Relaxed structures from a DFT study of Ge3N4 (P63/m); β-Si3N4-type structure, in tension along [0001]

They can include metastable forms, forms that only their symmetry keeps from distorting, and reference structures, such as a clean host or a free molecule. Many lattices were held, and may come from another functional.

The crystal (Ge3N4), relaxed in r2SCAN with its tensile strain held at 1% and its other strains free:
{"group": "P6_3/m", "cell": {"a": 8.042, "c": 3.118}, "sites": [["Ge", "6h", 0.1704, 0.7646, 0.25], ["N", "2c", "1/3", "2/3", 0.25], ["N", "6h", 0.0281, 0.6977, 0.75]]}

The crystal (Ge3N4), relaxed in r2SCAN with its tensile strain held at 2.5% and its other strains free:
{"group": "P6_3/m", "cell": {"a": 8.018, "c": 3.165}, "sites": [["Ge", "6h", 0.1709, 0.766, 0.25], ["N", "2c", "1/3", "2/3", 0.25], ["N", "6h", 0.0302, 0.6997, 0.75]]}

The crystal (Ge3N4), relaxed in r2SCAN with its tensile strain held at 5% and its other strains free:
{"group": "P6_3/m", "cell": {"a": 7.979, "c": 3.242}, "sites": [["Ge", "6h", 0.1711, 0.7676, 0.25], ["N", "2c", "1/3", "2/3", 0.25], ["N", "6h", 0.0331, 0.7027, 0.75]]}

The crystal (Ge3N4), relaxed in r2SCAN with its tensile strain held at 7.5% and its other strains free:
{"group": "P6_3/m", "cell": {"a": 7.937, "c": 3.319}, "sites": [["Ge", "6h", 0.1711, 0.7692, 0.25], ["N", "2c", "1/3", "2/3", 0.25], ["N", "6h", 0.0358, 0.7057, 0.75]]}

The crystal (Ge3N4), relaxed in r2SCAN with its tensile strain held at 10% and its other strains free:
{"group": "P6_3/m", "cell": {"a": 7.892, "c": 3.396}, "sites": [["Ge", "6h", 0.1709, 0.7705, 0.25], ["N", "2c", "1/3", "2/3", 0.25], ["N", "6h", 0.0383, 0.7088, 0.75]]}

The crystal (Ge3N4), relaxed in r2SCAN with its tensile strain held at 12.5% and its other strains free:
{"group": "P6_3/m", "cell": {"a": 7.85, "c": 3.473}, "sites": [["Ge", "6h", 0.1722, 0.7737, 0.25], ["N", "2c", "1/3", "2/3", 0.25], ["N", "6h", 0.0423, 0.7133, 0.75]]}

The crystal (Ge3N4), relaxed in r2SCAN with its tensile strain held at 15% and its other strains free:
{"group": "P6_3/m", "cell": {"a": 7.802, "c": 3.55}, "sites": [["Ge", "6h", 0.1716, 0.7746, 0.25], ["N", "2c", "1/3", "2/3", 0.25], ["N", "6h", 0.0447, 0.7169, 0.75]]}

The crystal (Ge3N4), relaxed in r2SCAN with its tensile strain held at 17.5% and its other strains free:
{"group": "P6_3/m", "cell": {"a": 7.752, "c": 3.628}, "sites": [["Ge", "6h", 0.1715, 0.7766, 0.25], ["N", "2c", "1/3", "2/3", 0.25], ["N", "6h", 0.0479, 0.7214, 0.75]]}

The crystal (Ge3N4), relaxed in r2SCAN with its tensile strain held at 25% and its other strains free:
{"group": "P6_3/m", "cell": {"a": 7.525, "c": 3.859}, "sites": [["Ge", "6h", 0.1685, 0.7825, 0.25], ["N", "2c", "1/3", "2/3", 0.25], ["N", "6h", 0.0609, 0.7401, 0.75]]}

The crystal (Ge3N4), relaxed in r2SCAN with its tensile strain held at 22.5% and its other strains free:
{"group": "P6_3/m", "cell": {"a": 7.602, "c": 3.782}, "sites": [["Ge", "6h", 0.1691, 0.7799, 0.25], ["N", "2c", "1/3", "2/3", 0.25], ["N", "6h", 0.0558, 0.7331, 0.75]]}

The crystal (Ge3N4), relaxed in r2SCAN with its tensile strain held at 20% and its other strains free:
{"group": "P6_3/m", "cell": {"a": 7.677, "c": 3.705}, "sites": [["Ge", "6h", 0.1702, 0.7781, 0.25], ["N", "2c", "1/3", "2/3", 0.25], ["N", "6h", 0.0516, 0.7273, 0.75]]}

The crystal (Ge3N4), relaxed in PBEsol with its tensile strain held at 1% and its other strains free:
{"group": "P6_3/m", "cell": {"a": 8.036, "c": 3.114}, "sites": [["Ge", "6h", 0.1693, 0.7633, 0.25], ["N", "2c", "1/3", "2/3", 0.25], ["N", "6h", 0.0269, 0.6966, 0.75]]}

The crystal (Ge3N4), relaxed in PBEsol with its tensile strain held at 2.5% and its other strains free:
{"group": "P6_3/m", "cell": {"a": 8.011, "c": 3.16}, "sites": [["Ge", "6h", 0.1691, 0.764, 0.25], ["N", "2c", "1/3", "2/3", 0.25], ["N", "6h", 0.0284, 0.6982, 0.75]]}

The crystal (Ge3N4), relaxed in PBEsol with its tensile strain held at 5% and its other strains free:
{"group": "P6_3/m", "cell": {"a": 7.969, "c": 3.237}, "sites": [["Ge", "6h", 0.169, 0.7653, 0.25], ["N", "2c", "1/3", "2/3", 0.25], ["N", "6h", 0.0311, 0.701, 0.75]]}

The crystal (Ge3N4), relaxed in PBEsol with its tensile strain held at 7.5% and its other strains free:
{"group": "P6_3/m", "cell": {"a": 7.926, "c": 3.314}, "sites": [["Ge", "6h", 0.1692, 0.767, 0.25], ["N", "2c", "1/3", "2/3", 0.25], ["N", "6h", 0.0339, 0.7043, 0.75]]}

The crystal (Ge3N4), relaxed in PBEsol with its tensile strain held at 10% and its other strains free:
{"group": "P6_3/m", "cell": {"a": 7.882, "c": 3.391}, "sites": [["Ge", "6h", 0.1694, 0.7689, 0.25], ["N", "2c", "1/3", "2/3", 0.25], ["N", "6h", 0.0369, 0.708, 0.75]]}

The crystal (Ge3N4), relaxed in PBEsol with its tensile strain held at 12.5% and its other strains free:
{"group": "P6_3/m", "cell": {"a": 7.835, "c": 3.468}, "sites": [["Ge", "6h", 0.1696, 0.7709, 0.25], ["N", "2c", "1/3", "2/3", 0.25], ["N", "6h", 0.0401, 0.7121, 0.75]]}

The crystal (Ge3N4), relaxed in PBEsol with its tensile strain held at 15% and its other strains free:
{"group": "P6_3/m", "cell": {"a": 7.784, "c": 3.545}, "sites": [["Ge", "6h", 0.1697, 0.773, 0.25], ["N", "2c", "1/3", "2/3", 0.25], ["N", "6h", 0.0435, 0.7169, 0.75]]}

The crystal (Ge3N4), relaxed in PBEsol with its tensile strain held at 17.5% and its other strains free:
{"group": "P6_3/m", "cell": {"a": 7.724, "c": 3.623}, "sites": [["Ge", "6h", 0.1692, 0.7748, 0.25], ["N", "2c", "1/3", "2/3", 0.25], ["N", "6h", 0.047, 0.7222, 0.75]]}

The crystal (Ge3N4), relaxed in PBEsol with its tensile strain held at 22.5% and its other strains free:
{"group": "P6_3/m", "cell": {"a": 7.573, "c": 3.777}, "sites": [["Ge", "6h", 0.1664, 0.7779, 0.25], ["N", "2c", "1/3", "2/3", 0.25], ["N", "6h", 0.0551, 0.7346, 0.75]]}

The crystal (Ge3N4), relaxed in PBEsol with its tensile strain held at 25% and its other strains free:
{"group": "P6_3/m", "cell": {"a": 7.419, "c": 3.854}, "sites": [["Ge", "6h", 0.1608, 0.7782, 0.25], ["N", "2c", "1/3", "2/3", 0.25], ["N", "6h", 0.0616, 0.7446, 0.75]]}

The crystal (Ge3N4), relaxed in PBEsol with its tensile strain held at 20% and its other strains free:
{"group": "P6_3/m", "cell": {"a": 7.648, "c": 3.7}, "sites": [["Ge", "6h", 0.1677, 0.7763, 0.25], ["N", "2c", "1/3", "2/3", 0.25], ["N", "6h", 0.051, 0.7283, 0.75]]}

The crystal (Ge3N4), relaxed in RPBE with its tensile strain held at 1% and its other strains free:
{"group": "P6_3/m", "cell": {"a": 8.16, "c": 3.162}, "sites": [["Ge", "6h", 0.1719, 0.7663, 0.25], ["N", "2c", "1/3", "2/3", 0.25], ["N", "6h", 0.0296, 0.6992, 0.75]]}

The crystal (Ge3N4), relaxed in RPBE with its tensile strain held at 2.5% and its other strains free:
{"group": "P6_3/m", "cell": {"a": 8.137, "c": 3.209}, "sites": [["Ge", "6h", 0.1719, 0.7672, 0.25], ["N", "2c", "1/3", "2/3", 0.25], ["N", "6h", 0.0311, 0.7007, 0.75]]}

The crystal (Ge3N4), relaxed in RPBE with its tensile strain held at 5% and its other strains free:
{"group": "P6_3/m", "cell": {"a": 8.101, "c": 3.287}, "sites": [["Ge", "6h", 0.172, 0.7685, 0.25], ["N", "2c", "1/3", "2/3", 0.25], ["N", "6h", 0.0336, 0.7034, 0.75]]}

The crystal (Ge3N4), relaxed in RPBE with its tensile strain held at 7.5% and its other strains free:
{"group": "P6_3/m", "cell": {"a": 8.061, "c": 3.366}, "sites": [["Ge", "6h", 0.1724, 0.7704, 0.25], ["N", "2c", "1/3", "2/3", 0.25], ["N", "6h", 0.0363, 0.7064, 0.75]]}

The crystal (Ge3N4), relaxed in RPBE with its tensile strain held at 10% and its other strains free:
{"group": "P6_3/m", "cell": {"a": 8.022, "c": 3.444}, "sites": [["Ge", "6h", 0.1731, 0.7727, 0.25], ["N", "2c", "1/3", "2/3", 0.25], ["N", "6h", 0.0393, 0.7099, 0.75]]}

The crystal (Ge3N4), relaxed in RPBE with its tensile strain held at 12.5% and its other strains free:
{"group": "P6_3/m", "cell": {"a": 7.981, "c": 3.522}, "sites": [["Ge", "6h", 0.1738, 0.775, 0.25], ["N", "2c", "1/3", "2/3", 0.25], ["N", "6h", 0.0423, 0.7138, 0.75]]}

The crystal (Ge3N4), relaxed in RPBE with its tensile strain held at 15% and its other strains free:
{"group": "P6_3/m", "cell": {"a": 7.938, "c": 3.6}, "sites": [["Ge", "6h", 0.1741, 0.777, 0.25], ["N", "2c", "1/3", "2/3", 0.25], ["N", "6h", 0.0454, 0.7179, 0.75]]}

The crystal (Ge3N4), relaxed in RPBE with its tensile strain held at 17.5% and its other strains free:
{"group": "P6_3/m", "cell": {"a": 7.89, "c": 3.679}, "sites": [["Ge", "6h", 0.174, 0.7789, 0.25], ["N", "2c", "1/3", "2/3", 0.25], ["N", "6h", 0.0485, 0.7224, 0.75]]}

The crystal (Ge3N4), relaxed in RPBE with its tensile strain held at 25% and its other strains free:
{"group": "P6_3/m", "cell": {"a": 7.689, "c": 3.913}, "sites": [["Ge", "6h", 0.1713, 0.7841, 0.25], ["N", "2c", "1/3", "2/3", 0.25], ["N", "6h", 0.0599, 0.7391, 0.75]]}

The crystal (Ge3N4), relaxed in RPBE with its tensile strain held at 27.5% and its other strains free:
{"group": "P6_3/m", "cell": {"a": 7.536, "c": 3.992}, "sites": [["Ge", "6h", 0.1661, 0.7848, 0.25], ["N", "2c", "1/3", "2/3", 0.25], ["N", "6h", 0.0667, 0.7491, 0.75]]}

The crystal (Ge3N4), relaxed in RPBE with its tensile strain held at 22.5% and its other strains free:
{"group": "P6_3/m", "cell": {"a": 7.76, "c": 3.835}, "sites": [["Ge", "6h", 0.1724, 0.7824, 0.25], ["N", "2c", "1/3", "2/3", 0.25], ["N", "6h", 0.0559, 0.7331, 0.75]]}

The crystal (Ge3N4), relaxed in RPBE with its tensile strain held at 20% and its other strains free:
{"group": "P6_3/m", "cell": {"a": 7.828, "c": 3.757}, "sites": [["Ge", "6h", 0.1733, 0.7806, 0.25], ["N", "2c", "1/3", "2/3", 0.25], ["N", "6h", 0.0521, 0.7278, 0.75]]}
